The (301) surface of Pt8Cu in I4/mmm was studied in r²SCAN, where its surface energy equals 1.69 J/m2.
Within r²SCAN, BaLaAlTiO<sub>6</sub> in P4/nmm is found to have a volume of 11.8 Å³/atom.
Within HSE, CaHf4O9 in I-4 is found to have a theoretical least direct gap of 6.07 eV.
Y2CoAl in Pnma was studied in r²SCAN, where its formation energy equals -0.21 eV/atom.
Sr24MnNbW6N32 in Cm (no spin) was studied in r²SCANh, where its formation energy equals -1.04 eV/atom.
Ti<sub>5</sub>Pt<sub>2</sub>B<sub>8</sub> in P-3m1 was studied in r²SCAN, where its volume equals 10.0 Å³/atom.
CdAl<sub>4</sub>As<sub>2</sub>S<sub>4</sub> in C222 was studied in G0W0@r²SCAN (with r²SCAN's spin-orbit coupling added), where its theoretical least direct gap by G0W0 with spin-orbit coupling equals 3.05 eV and its theoretical excess of the least direct gap over the band gap by G0W0 with spin-orbit coupling equals 0.00 eV.
Within r²SCAN, TiGa<sub>2</sub>Al<sub>2</sub> in C2/m (non-spin-polarized) is found to have a volume of 15.8 Å³/atom.
KCu<sub>4</sub>As<sub>2</sub> in R-3m was studied in r²SCAN, where its density equals 5.90 g/cm³, its energy above competing phases equals -15 meV/atom, its cohesive energy equals 3.39 eV/atom and its states at Fermi level equals 0.28 per eV per atom.
Within r²SCAN+rVV10, RbGdIn<sub>8</sub>Ga<sub>2</sub>Te<sub>12</sub> in C2 is found to have a volume of 32.8 Å³/atom.
Within r²SCAN, Ca<sub>2</sub>Al<sub>6</sub>O<sub>11</sub>(1 1 0) in C2/m is found to have an ionization energy of 5.83 eV.
Within r²SCAN, Zr<sub>11</sub>O<sub>6</sub> in P31m is found to have a shear modulus of 85 GPa and a Young's modulus of 216 GPa.
Within r²SCANh, K<sub>2</sub>Ni<sub>2</sub>Si<sub>2</sub>O<sub>7</sub> in P-31m is found to have a volume of 11.1 Å³/atom.
Within r²SCAN+rVV10, Ge2Te5 in R-3m is found to have a shear modulus of 33 GPa and a Young's modulus of 83 GPa.
Cs2PbZnO4 in Pc was studied in HSE, where its theoretical band gap equals 2.52 eV.
Within r²SCAN, CaCu2O2 in I41/amd is found to have a formation energy of -1.55 eV/atom.
Ta<sub>10</sub>B<sub>10</sub>Sb in Cmmm was studied in r²SCAN+rVV10, where its theoretical band gap equals 0.00 eV.
Experimentally, NaOH(H2O) (Pbca) has a density of 1710 kg/m³, or 1.71 g/cm³. NaOH·H<sub>2</sub>O in P2<sub>1</sub>/c was studied in r²SCAN+rVV10, where its density equals 1.90 g/cm³, its energy above competing phases equals -12 meV/atom and its cohesive energy equals 3.60 eV/atom.
Within the study of a defect (r²SCAN+rVV10, against HSE06's band edges), Hᵢ in AlNbS₂I₅ in C2/m is found to have a defect's formation energy in mid-gap, under the growth that favours it of 1.13 eV.
LiSr<sub>4</sub>BiTe<sub>3</sub> in Pbcm (gap: HSE06, wavelength: 589, thickness: 500) was studied in r²SCAN with independent particles and HSE06's gap, where absorption reaches 1 per μm (remark: 0.39 eV above the gap), where its photon energy at which absorption reaches 1 per μm equals 2.20 eV.
Within an optimally tuned hybrid (PBE-based), ordered Ga<sub>0.5</sub>Al<sub>0.5</sub>P in Pmc2<sub>1</sub> is found to have a tuned share of exact exchange at short range of 26.4 % and a spread of the Wannier function that it's tuned on of 2.65 Å².
Within r²SCAN+rVV10, Hg<sub>2</sub>Cd<sub>2</sub>TeSe<sub>3</sub>(1 0 0) in P-4m2 (remark: perhaps lowered by a distortion) is found to have a surface energy of 0.40 J/m2.
Within r²SCAN, IrIn<sub>3</sub> in I-4 is found to have a density of 10.68 g/cm³, an energy above competing phases of 94 meV/atom, a cohesive energy of 3.75 eV/atom and a states at Fermi level of 0.54 per eV per atom.
Nb<sub>3</sub>MoMnBeSi<sub>2</sub> in C2/m was studied in r²SCAN, where its net magnetic moment equals 0.00 μB/atom.